Simulation summary

a bilayer of GaSe-type GaInS2 (S-In-Ga-S from the bottom) on ZrS2 sliding from AbC AbbA to AbC BccB stacking (stacking sequence read from the bottom up, capital letters denote anions, lattice-matched by strain) was studied in rev-vdW-DF2 (remark: not checked against measurements; this method probably binds layers somewhat too strongly), where its interlayer binding energy (in AbC AbbA stacking) equals 17.64 meV/Å², its interlayer sliding barrier for sliding away from AbC AbbA stacking equals 21.34 meV per unit cell, its area-normalised sliding barrier out of AbC AbbA stacking equals 1.804 meV Å⁻² and its activation energy for interlayer sliding from AbC BccB stacking equals 7.13 meV per unit cell.
Within optB86b-vdW, a parallel bilayer of GaSe-type AlSe on ZrS2 sliding from AbC AbbA to AbC BccB stacking (stacking sequence read from the bottom up, capital letters denote anions, lattice-matched by strain) (remark: not checked against measurements; sensitive to the choice of valence shells) is found to have an interlayer binding energy (in AbC AbbA stacking) of 20.88 meV/Å², an interlayer sliding barrier for sliding away from AbC AbbA stacking of 22.13 meV per unit cell, an area-normalised sliding barrier out of AbC AbbA stacking of 1.865 meV Å⁻², an activation energy for interlayer sliding from AbC BccB stacking of 6.23 meV per unit cell and a peak interlayer shear stress (out of AbC AbbA stacking) of 380 MPa.
Within rev-vdW-DF2, an antiparallel CdI2-type ZnI2 bilayer along the AbC AcB → AbC BaC sliding path (anion positions in capital letters, lowest atomic plane first) (remark: not checked against measurements; sensitive to the choice of valence shells) is found to have an interlayer adhesion energy of 14.03 meV Å⁻², an interlayer slip barrier of 15.51 meV per unit cell, an areal sliding energy barrier of 1.097 meV Å⁻² and a maximum shear stress along the interlayer sliding path of 238 MPa.
Within rev-vdW-DF2, a 5-layer stack of BN in Ab Bc Ca Ab Ca stacking (sites lettered from the bottom, anions in capitals) (remark: not checked against measurements; this method probably binds layers somewhat too strongly) is found to have a layer-layer binding energy per vdW interface of 21.30 meV Å⁻².
Within rev-vdW-DF2, PtSSe(Se-Pt-S)/ZrS2 on sliding AbC AcB → AbC BaC, PtSSe on top and its atoms listed from the bottom (stacking sequence read from the bottom up, capital letters denote anions, lattice-matched by strain) (remark: not checked against measurements; sensitive to the choice of valence shells) is found to have a binding energy between the layers in the AbC AcB stacking of 19.41 meV Å⁻², a sliding energy barrier from AbC AcB stacking of 24.30 meV per unit cell, a ΔE_b/A for sliding out of AbC AcB stacking of 2.115 meV Å⁻², a sliding energy barrier from AbC BaC stacking of 5.24 meV per unit cell and an interlayer shear strength τ_s out of AbC AcB stacking of 410 MPa.
the PtSSe/HfS2 heterobilayer (PtSSe on top, ordered S-Pt-Se from the bottom) under interlayer sliding from AbC AbC to AbC BcA stacking (stacking sequence read from the bottom up, capital letters denote anions, lattice-matched by strain) was studied in optB86b-vdW (remark: not checked against measurements; sensitive to the choice of valence shells), where its E_b (AbC AbC) equals 23.06 meV Å⁻², its sliding barrier out of AbC AbC stacking equals 34.40 meV per unit cell, its sliding barrier per area out of AbC AbC stacking equals 3.033 meV Å⁻², its sliding barrier relative to AbC BcA stacking equals 6.61 meV per unit cell and its τ_max for interlayer sliding out of AbC AbC stacking equals 630 MPa.
4-layer MoSe2 with AbA BcB CaC AcA stacking (anion positions in capital letters, lowest atomic plane first) was studied in optB86b-vdW (remark: not checked against measurements; sensitive to the choice of valence shells), where its layer-layer binding energy per vdW interface equals 25.10 meV Å⁻².
Within rev-vdW-DF2, a 5-layer stack of MoS2 in AbA CaC AcA CbC BcB stacking (sites lettered from the bottom, anions in capitals) (remark: not checked against measurements; this method probably binds layers somewhat too strongly) is found to have a layer-layer binding energy per vdW interface of 22.71 meV Å⁻².
Within rev-vdW-DF2, bilayer WS2 (0° twist, sliding from AbA BcB to AbA CaC) (biaxial strain ε = -1%, site order: bottom to top, uppercase = anion) (remark: not checked against measurements; this method probably binds layers somewhat too strongly) is found to have an interlayer adhesion energy of 22.43 meV Å⁻², an interlayer slip barrier of 14.72 meV per unit cell and an areal sliding energy barrier of 1.725 meV Å⁻².
a bilayer heterojunction with a MoSe2 top layer and a polar CuBiP2Se6 bottom layer (2×2 MoSe2 on the Cu side of a 1×1 polar layer strained to match, P toward MoSe2) was studied in rev-vdW-DF2 (remark: not checked against measurements; sensitive to the choice of valence shells), where its interlayer adhesion energy equals 18.56 meV Å⁻² and its distance from the top atomic plane of the lower layer to the bottom atomic plane of the upper layer equals 3.290 Å.
Within optB86b-vdW, monolayer GaSe-type AlSe on a polar monolayer of CuInP2Se6 (√3×√3 on 1×1 cells, rotated by 30°, the polar layer strained to fit, the polar layer's dipole towards GaSe-type AlSe, which lies on its side with the Cu) (remark: not checked against measurements; sensitive to the choice of valence shells) is found to have an interlayer adhesion energy of 20.35 meV Å⁻² and a distance from the top atomic plane of the lower layer to the bottom atomic plane of the upper layer of 3.230 Å.
Within optB86b-vdW, a parallel bilayer of MgCl2 on SnS2 sliding from AbC AbC to AbC BcA stacking (sites lettered from the bottom, anions in capitals, strained to a common lattice) (remark: not checked against measurements; this method probably binds layers somewhat too strongly) is found to have an E_b (AbC AbC) of 16.94 meV Å⁻², a sliding barrier out of AbC AbC stacking of 12.31 meV per unit cell, a sliding barrier per area out of AbC AbC stacking of 1.065 meV Å⁻² and a sliding barrier relative to AbC BcA stacking of 10.65 meV per unit cell.
Within optB86b-vdW, polar monolayer CuInP2S6 carrying a H-WTe2 monolayer on top (√3×√3 on 1×1 cells, rotated by 30°, the polar layer strained to fit, the polar layer's dipole away from H-WTe2, which lies on its side without the Cu) (remark: not checked against measurements; sensitive to the choice of valence shells) is found to have an interlayer adhesion energy of 22.62 meV Å⁻² and a distance from the top atomic plane of the lower layer to the bottom atomic plane of the upper layer of 3.290 Å.
Within rev-vdW-DF2, a bilayer of WSSe (Se-W-S from the bottom) on WSSe (S-W-Se from the bottom) sliding from AbA BcB to AbA CaC stacking (at -2% biaxial strain, sites lettered from the bottom, anions in capitals) (remark: not checked against measurements; sensitive to the choice of valence shells) is found to have an interlayer adhesion energy of 22.63 meV Å⁻², an interlayer slip barrier of 13.13 meV per unit cell, an areal sliding energy barrier of 1.510 meV Å⁻² and a maximum shear stress along the interlayer sliding path of 416 MPa.
a bilayer heterojunction with a SnSe2 top layer and a polar CuInP2Se6 bottom layer (cells: √3×√3 on 1×1, rotation: 30°, strained to fit: polar layer, its dipole: toward SnSe2, its contact side: with Cu) was studied in rev-vdW-DF2 (remark: not checked against measurements; sensitive to the choice of valence shells), where its interlayer adhesion energy equals 18.47 meV Å⁻² and its distance from the top atomic plane of the lower layer to the bottom atomic plane of the upper layer equals 3.040 Å.
Within LDA, a bilayer of PtSSe (S-Pt-Se from the bottom) on GaS sliding from AbbA BaC to AbbA CbA stacking (stacking sequence read from the bottom up, capital letters denote anions, lattice-matched by strain) (remark: not checked against measurements; the LDA lacks long-range dispersion) is found to have an interlayer binding energy (in AbbA CbA stacking) of 11.76 meV/Å².
a bilayer of HfSSe (S-Hf-Se from the bottom) on GaSe sliding from AbbA BcA to AbbA CaB stacking (stacking sequence read from the bottom up, capital letters denote anions, lattice-matched by strain) was studied in optB86b-vdW (remark: not checked against measurements; sensitive to the choice of valence shells), where its interlayer binding energy (in AbbA BcA stacking) equals 19.99 meV/Å², its ΔE_slide from AbbA BcA stacking equals 20.03 meV per unit cell, its sliding barrier per area (out of AbbA BcA stacking) equals 1.671 meV/Å², its barrier to interlayer sliding from the AbbA CaB stacking order equals 6.73 meV per unit cell and its peak interlayer shear stress (out of AbbA BcA stacking) equals 336 MPa.
Within rev-vdW-DF2, a bilayer of ZrSSe (Se-Zr-S from the bottom) on SnSe2 sliding from AbC AcB to AbC BaC stacking (sites lettered from the bottom, anions in capitals, strained to a common lattice) (remark: not checked against measurements; sensitive to the choice of valence shells) is found to have a binding energy between the layers in the AbC BaC stacking of 18.74 meV Å⁻², a sliding energy barrier from AbC BaC stacking of 20.28 meV per unit cell, a ΔE_b/A for sliding out of AbC BaC stacking of 1.646 meV Å⁻², a sliding energy barrier from AbC AcB stacking of 8.58 meV per unit cell and an interlayer shear strength τ_s out of AbC BaC stacking of 353 MPa.
Within LDA, a bilayer of GaSe-type GaInS2 (S-In-Ga-S from the bottom) on SnS2 sliding from AbC AccA to AbC BaaB stacking (stacking sequence read from the bottom up, capital letters denote anions, lattice-matched by strain) (remark: not checked against measurements; the LDA lacks long-range dispersion) is found to have an interlayer binding energy (in AbC AccA stacking) of 9.99 meV/Å².
a bilayer of WSiGeN4 (N-Ge-N-W-N-Si-N from the bottom) on MoSi2N4 sliding from AbBcBbA BaAcAaB to AbBcBbA CbBaBbC stacking (stacking sequence read from the bottom up, capital letters denote anions, lattice-matched by strain) was studied in LDA (remark: not checked against measurements; the LDA lacks long-range dispersion), where its interlayer binding energy (in AbBcBbA BaAcAaB stacking) equals 12.28 meV/Å².
WSe2 multilayer (N = 5) with AbA BcB CbC BcB CaC layer registry (anion positions in capital letters, lowest atomic plane first) was studied in rev-vdW-DF2 (remark: not checked against measurements; sensitive to the choice of valence shells), where its layer-layer binding energy per vdW interface equals 22.79 meV Å⁻².
Within r²SCAN+rVV10, a bilayer of MoSiGeN4 (N-Si-N-Mo-N-Ge-N from the bottom) on MoSi2N4 sliding from AbBcBbA BaAcAaB to AbBcBbA CbBaBbC stacking (stacking sequence read from the bottom up, capital letters denote anions, lattice-matched by strain) (remark: not checked against measurements) is found to have an interlayer binding energy (in AbBcBbA BaAcAaB stacking) of 29.44 meV/Å², a sliding barrier (out of AbBcBbA BaAcAaB stacking) of 44.50 meV per unit cell, a sliding barrier per area (out of AbBcBbA BaAcAaB stacking) of 6.046 meV/Å², a sliding barrier (out of AbBcBbA CbBaBbC stacking) of 0.60 meV per unit cell and a peak interlayer shear stress (out of AbBcBbA BaAcAaB stacking) of 1263 MPa.
Within rev-vdW-DF2, a parallel bilayer of H-WTe2 on PtS2 sliding from AbC AbA to AbC BcB stacking (stacking sequence read from the bottom up, capital letters denote anions, lattice-matched by strain) (remark: not checked against measurements; sensitive to the choice of valence shells) is found to have an interlayer binding energy (in AbC BcB stacking) of 22.03 meV/Å², a sliding barrier (out of AbC BcB stacking) of 28.60 meV per unit cell, a sliding barrier per area (out of AbC BcB stacking) of 2.637 meV/Å², a sliding barrier (out of AbC AbA stacking) of 14.92 meV per unit cell and a peak interlayer shear stress (out of AbC BcB stacking) of 560 MPa.